harmonic transition-state theory on RPBE//rev-vdW-DF2 run on the reaction CHF2* → CF2* + H* on Rh(111) finished: log10(kf/s⁻¹) at 200 °C = 8.0, log10(kf/s⁻¹) at 300 °C = 8.7, log10(kf/s⁻¹) at 400 °C = 9.2, log10 kb (s⁻¹ per site, unit coverages) at 300 °C = 6.3
harmonic transition-state theory on r2SCAN+rVV10//rev-vdW-DF2 run on surface reaction CH₃N_ads → CH₃_ads + N_ads on single-crystal Mo(321) (remark: the same calculation in rev-vdW-DF2 missed its lab check on barriers) finished: log10(kf/s⁻¹) at 200 °C = -3.6, log10(kf/s⁻¹) at 300 °C = -0.8, log10(kf/s⁻¹) at 400 °C = 1.3, log10 kb (s⁻¹ per site, unit coverages) at 300 °C = -8.8
harmonic transition-state theory on RPBE//rev-vdW-DF2 run on the reaction CH3CH* → CH2CH* + H* on Ir(111) finished: log10(kf/s⁻¹) at 200 °C = 8.9, log10(kf/s⁻¹) at 300 °C = 9.6, log10(kf/s⁻¹) at 400 °C = 10.1, log10 kb (s⁻¹ per site, unit coverages) at 300 °C = 7.7
harmonic transition-state theory on rev-vdW-DF2 run on ligand-dissociation step W((CH₃)₃CN)* ⟶ W* + (CH₃)₃CN* at the W(110) surface (remark: this method missed its lab check on barriers; a bond is so stretched that an adsorbate may be little more than its pieces; a ligand is bound by another atom than usual; the saddle has no imaginary mode on a rigid slab; the path may not begin at the reactant's pose) finished: log10(kf/s⁻¹) at 200 °C = 4.1, log10(kf/s⁻¹) at 300 °C = 5.5, log10(kf/s⁻¹) at 400 °C = 6.5
harmonic transition-state theory on r2SCAN+rVV10//rev-vdW-DF2 run on dissociation of adsorbed SiI₂ into adsorbed SiI and adsorbed I on the Si-terminated (021) surface of C49-TiSi₂ (indexed with a < c < b) (remark: the same calculation in rev-vdW-DF2 missed its lab check on barriers; an adsorbate has partly split; the saddle has no imaginary mode on a rigid slab) finished: log10(kf/s⁻¹) at 200 °C = 12.1, log10(kf/s⁻¹) at 300 °C = 12.2, log10(kf/s⁻¹) at 400 °C = 12.2
harmonic transition-state theory on r2SCAN+rVV10//rev-vdW-DF2 run on reaction Cu(acac)* + H* → Cu* + Hacac* on Al-terminated θ-CuAl2(001), Hacac: acetylacetone (enol), acac: acetylacetonate (remark: the same calculation in rev-vdW-DF2 missed its lab check on barriers; the surface itself rearranges) finished: log10 of the forward rate constant in site⁻¹ s⁻¹ at 200 °C and unit coverages = 0.3, log10 of the forward rate constant in site⁻¹ s⁻¹ at 300 °C and unit coverages = 2.6, log10 of the forward rate constant in site⁻¹ s⁻¹ at 400 °C and unit coverages = 4.2, log10 kb (s⁻¹ per site, unit coverages) at 300 °C = 8.5
harmonic transition-state theory on optB88-vdW//rev-vdW-DF2 run on SiF₂N(CH₃)₂* → N(CH₃)₂* + SiF₂* on Si-terminated TaSi₂(10-12) (remark: the same calculation in rev-vdW-DF2 missed its lab check on barriers) finished: log10(kf/s⁻¹) at 200 °C = 5.8, log10(kf/s⁻¹) at 300 °C = 7.2, log10(kf/s⁻¹) at 400 °C = 8.1, log10 kb (s⁻¹ per site, unit coverages) at 300 °C = 11.1
harmonic transition-state theory on rev-vdW-DF2 run on reaction Ru(Me-amd)2(CO)2* → Ru(CH3NC(CH3)NCH2)(Me-amd)(CO)2* + H* on Ru/Si-terminated CsCl-type RuSi(110), Me-amd: N,N'-dimethylacetamidinate (remark: this method missed its lab check on barriers; no saddle, and the path may rise further) finished: log10(kf/s⁻¹) at 200 °C = 6.7, log10(kf/s⁻¹) at 300 °C = 7.7, log10(kf/s⁻¹) at 400 °C = 8.4, log10 kb (s⁻¹ per site, unit coverages) at 300 °C = -3.6, log10 of the reaction probability per gas-surface collision at 300 °C = -3.6